First-principles data

When hexagonal Pb4 Pd1 Pt3 (P6_3/mmc, #194) is calculated with r2SCAN, the E_f is -0.31 eV per atom.
We ran r2SCAN+rVV10 on rhombohedral Pd2 Te3 (R-3m, #166) and found that its E_f is -0.34 eV per atom.
When hexagonal B30 Nb13 Re1 Ti1 (P-6m2, #187) is calculated with r2SCAN, the E_f is -0.71 eV per atom.
When triclinic As6 Ca10 O26 (P1, #1) is calculated with r2SCAN+rVV10, the E_f is -2.53 eV per atom.
We ran r2SCAN on triclinic Cd5 Ga1 Ge3 Li7 O16 (P1, #1) and found that its E_f is -1.86 eV per atom.
When cubic Pd1 Se1 Si1 (P2_13, #198) is calculated with r2SCAN+rVV10, the E_f is -0.43 eV per atom.
When orthorhombic La31 O32 S16 Se8 Sn1 (Pmm2, #25) is calculated with r2SCAN, the E_f is -3.07 eV per atom.
When trigonal N20 Si11 W4 (P-3m1, #164) is calculated with r2SCAN, the E_f is -1.11 eV per atom.
When LaNb3O9 (C2/m) is calculated with r2SCAN, the E_f is -3.12 eV per atom.
When monoclinic Cu3 Ir8 Li4 Sb4 Sc3 Sn6 Zr7 (P2, #3) is calculated with r2SCAN, the E_f is -0.81 eV per atom.
We ran r2SCAN on rhombohedral Cs4 I6 Mg1 (R-3c, #167) and found that its E_f is -1.64 eV per atom.
We ran r2SCAN on tetragonal Ba2 H6 Rh1 (I4/mmm, #139) and found that its E_f is -0.55 eV per atom.
When BaAu2O4 (I41/a) is calculated with HSE06, the E_f is -1.01 eV per atom.
When Ge-fresnoite (barium titanium germanate) (P4bm, #100) is calculated with r2SCAN, the E_f is -2.69 eV per atom.
We ran r2SCAN on tetragonal B4 Co4 Y1 (P4_2/n, #86) and found that its E_f is -0.44 eV per atom.
When cubic Ba2 Cd1 In1 (Fm-3m, #225) is calculated with r2SCAN, the E_f is -0.45 eV per atom.